First-principles data

1. full-Heusler GaZrCo₂ [Fm3̄m, #225]: r2SCAN meta-GGA maximum sphere-projected spin moment 1.29 μB